r2SCAN meta-GGA run on U₂C₃N in C2/m finished: volume = 12.9 Å³/atom